DFT results

When a surface O atom (bonded to H and 2 Al; donating an H bond to O; 2.5 Å below the adsorbate-free surface's top heavy atom) beside intact adsorbed WF6 on am-Al2O3 with a surface OH concentration of 7.2 per nm² (coverage 0.90 per nm²) is calculated with r²SCAN+rVV10 (remark: one small patch, and a learned potential made the glass; the surface is metastable, as it has a lower form; a bond of the surface opens), the bond length O-H is 1.01 Å, the shortest bond length O-Al is 1.79 Å, the longest bond length O-Al is 1.80 Å and the hydrogen-bond length from H to its acceptor (donated to O) is 1.64 Å. We ran r²SCAN+rVV10 on an O atom (in OH; bonded to H, and to C of the surface; accepting an H bond from O, donating an H bond to O) of reacted H2O2 (split into OH (on Si) and CH4O (with CH3 from the slab, with no bond to the surface)) on amorphous SiO2 with 4.1 Si-CH3 per nm² (coverage 0.69 per nm²) (remark: one small patch, and a learned potential made the glass; other products may be lower) and found that its bond length O-H is 0.97 Å, its bond length O-C (to the surface) is 1.43 Å, its hydrogen-bond length from H to its acceptor (accepted from O) is 1.69 Å, its hydrogen-bond length from H to its acceptor (donated to O) is 2.02 Å and its height above the adsorbate-free surface's top heavy atom is -0.2 Å. When a surface O atom (bonded to H and Hf, and to Si of the adsorbate; 0.1 Å above the adsorbate-free surface's top heavy atom) beside intact adsorbed Si(OEt)4 on hydroxylated monoclinic HfO2(-111) surface (2.3 terminal OH/nm², 2.3 bridging OH/nm²) (coverage 0.76 per nm²) is calculated with r²SCAN+rVV10, the bond length O-H is 0.96 Å, the bond length O-Hf is 2.10 Å and the bond length O-Si (to the adsorbate) is 1.85 Å.